DFT results

PET-OMat-S (machine-learned potential) gives tetragonal Co1 Cu1 Ti2 (P4mm) a lowest optical phonon frequency at Γ (imaginary shown as negative) of 166.6 cm⁻¹.